Br4ICl3 (Imm2, orthorhombic)
functional: rev-vdW-DF2
E_form: -0.35 eV/atom

Pd3AuSn2Sb6 (R-3, rhombohedral)
functional: DFT-PBEsol
E_form: -0.29 eV/atom

Rh5CoAl4 (P4/mmm, tetragonal)
functional: DFT (r2SCAN)
E_form: -0.93 eV/atom

Hf2N (Pnnm, orthorhombic)
functional: DFT (r2SCAN)
E_form: -1.36 eV/atom

Sr2SbBr (R-3m)
functional: PET-MAD-S 1.6 (machine-learned potential)
E_form: -1.77 eV/atom

Zn2SnSeS3 (Cm)
functional: DFT-PBEsol
E_form: -0.57 eV/atom

Fe3Al2Ge (P63/mmc)
functional: DFT (r2SCAN)
E_form: -0.12 eV/atom

Au2CuSn3 (Cmcm, orthorhombic)
functional: DFT-PBEsol
E_form: -0.14 eV/atom

Ir3PtGa4 (P4/mmm)
functional: DFT-PBEsol
E_form: -0.43 eV/atom

Hf3Pd5 (P4/mmm, tetragonal)
functional: hybrid DFT (HSE06)
remark: doubtful: it includes the strain energy of another functional's geometry
E_form: -0.94 eV/atom

Cs4RbCuSb2 (R-3m)
functional: PBEsol+D3
remark: doubtful: it includes the strain energy of another functional's geometry
E_form: -0.44 eV/atom

HgZn2S3 (P3m1, trigonal)
functional: DFT (LDA)
E_form: -0.67 eV/atom

CsHIF7 (P-1, triclinic)
functional: DFT-PBEsol
E_form: -2.00 eV/atom

HfVS2Te2 (P2/m)
functional: rev-vdW-DF2
E_form: -0.89 eV/atom

BaSrPd2Te2 (Pc, monoclinic)
functional: DFT-PBEsol
E_form: -1.15 eV/atom

NiAuSn8Sb10 (Cmmm)
functional: r²SCAN+rVV10
remark: doubtful: it includes the strain energy of another functional's geometry
E_form: 0.06 eV/atom

Zn2Hg3Se2Te3 (Cm, monoclinic)
functional: DFT-PBEsol
E_form: -0.30 eV/atom

Rb5KMo2Se8 (P-42m, tetragonal)
functional: DFT-PBEsol
E_form: -0.81 eV/atom

Sc3In2AlN6 (Amm2, orthorhombic)
functional: rev-vdW-DF2
remark: doubtful: it includes the strain energy of another functional's geometry
E_form: -1.14 eV/atom

ordered Na0.125Li0.875O (Imm2, orthorhombic)
functional: DFT-PBEsol
E_form: -1.38 eV/atom

IrRhCo2 (I-4m2)
functional: rev-vdW-DF2
remark: doubtful: it includes the strain energy of another functional's geometry
E_form: 0.04 eV/atom

Cd4Pt4SiGe3 (Pm, monoclinic)
functional: DFT-PBEsol
E_form: -0.36 eV/atom

Ta3Mo (Immm, orthorhombic)
functional: hybrid DFT (HSE06)
remark: doubtful: it includes the strain energy of another functional's geometry
E_form: -0.14 eV/atom

TiSb2P2 (Amm2, orthorhombic)
functional: hybrid DFT (HSE06)
E_form: -0.19 eV/atom